First-principles data

At the PBE level, Sc2Nb3 (space group I4/mmm, #139) (wavelength: 633, thickness: 10) shows a smallest principal plasma frequency ħω_p of 3.00 eV, a reflectivity R(λ = 633 nm) of 61 %, a Q_LSP (−ε′/ε″) at 633 nm of 0.35, a lightness L* of 80, a redness (a*) of 1 and a yellowness (b*) of 4.
At the r²SCAN level, K2TlAlS4 (space group I-4) shows a computed band gap of 2.33 eV.
At the PBEsol, for the best-conducting or the mean polarisation level, Li2RhBi (space group F-43m, #216) (wavelength: 633, thickness: 10) shows an energy of the first plasmon for the polarisation of highest conductivity or averaged over polarisations of 2.63 eV.
At the r2SCAN+rVV10 level, Na2MgF4 (space group Pbam, #55) shows a computed band gap of 7.43 eV.
According to r²SCAN, KBaIrH6 (space group P4/nmm) has a crystal density of 4.68 g cm⁻³ and an atomization energy per atom of 3.31 eV per atom.
According to r²SCAN, CeRhSb (space group P63mc, #186) has a maximum local moment m_max of 0.69 μ_B, a net magnetization of 0.00 T, an absolute spin polarisation at the Fermi level of 0.0 % and an energy advantage of parallel spin alignment over the best alternative arrangement of -7.3 meV per magnetic atom.
At the HSE06 level, RbAlMo2O8 (space group P-3m1, #164) shows a computed minimum vertical gap between the valence and conduction bands of 5.60 eV, a crystal density of 3.47 g cm⁻³ and an E_hull (compound itself excluded from the hull) of -25 meV atom⁻¹.
According to PBEsol, NaSn (space group P4/mmm, #123) has a crystal density of 4.66 g cm⁻³ and a density of states at the Fermi level of 0.41 per eV per atom.
According to r²SCAN, ZrBeSiAs (space group P4/nmm, #129) has a cell volume per atom of 15.7 Å³ per atom.
At the r²SCAN level, Mg3Pt3Ge2Sb (space group I-4m2, #119) shows a total solar absorptance of a smooth, flat surface of 29 %, a Q_LSP (−ε′/ε″) at 633 nm of 2.30, a reflectivity R(λ = 633 nm) of 80 % and a T_vis (daylight, 10 nm thick film) of 64 %.
According to PBEsol, YAl2C2 (space group P-3m1, #164) has a resistivity of a square wire of width 8 nm at room temperature of 17.7 μΩ cm.
According to r2SCAN+rVV10, Hf4Al3 (space group P6/mmm, #191) has a cell volume per atom of 18.9 Å³ per atom.
At the r²SCAN level, Mg2Zr2S5 (space group P-3m1, #164) shows a crystal density of 3.68 g cm⁻³, an E_hull (compound itself excluded from the hull) of 130 meV atom⁻¹, an atomization energy per atom of 4.94 eV per atom and a density of states at the Fermi level of 0.51 per eV per atom.
At the PBEsol level, Li5Si (space group P6/mmm, #191) shows a resistivity of a square wire of width 8 nm at room temperature of 40.5 μΩ cm and a phonon-limited mass resistivity at room temperature of 34.5 μΩ cm g/cm³.
According to r²SCAN, ZnB2S4 (space group I-4, #82) (temperature: 300, doping: 19) has a conductivity mass of electrons (n = 10¹⁹ cm⁻³, T = 300 K) of 0.55 m₀, a Fermi surface complexity factor at an electron concentration of 10¹⁹ cm⁻³ and 300 K of 1.0, a best-axis power factor S²σ at optimal electron doping at room temperature for a relaxation time of 10 fs of 3.4 μW/(cm K²), a m*_cond (10¹⁹ holes/cm³, 300 K) of 1.08 m₀, a Nv*K* (p-type, 10¹⁹ cm⁻³, 300 K) of 7.9 and a best-axis power factor S²σ at optimal hole doping at room temperature for a relaxation time of 10 fs of 43.9 μW/(cm K²).
At the r2SCAN+rVV10 level, BaAgBi (space group P63/mmc, #194) shows an E_form of -0.79 eV per atom.